{"formula": "amorphous SiO2 surface bearing 4.1 OH groups per nm²", "case": "reaction [C7H17NO2Si]H* + Hf(NMe2)4 → [C7H17NO2Si]Hf(NMe2)3* + HNMe2 (Hf(NMe2)4 = tetrakis(dimethylamido)hafnium) at a full inhibitor layer of (3-aminopropyl)triethoxysilane (bound by APTES + H* → SiC7H18NO2* + C2H6O; 1.4 per nm²), less one molecule per cell,, lateral cell area 1.45 nm², under 10 Pa of gas", "xc": "transition-state theory on optB88-vdW//r²SCAN+rVV10", "remark": "not checked against measurements; one patch of a glass that a learned potential made; other bonds change too; the slab has a lower form; with estimated vibrations", "log10 of net reaction events per site per second at 150 °C, disregarding competing reactions": -0.5, "log10 of net reaction events per site per second at 250 °C, disregarding competing reactions": -1.4, "log10 of net reaction events per site per second at 350 °C, disregarding competing reactions": -2.0}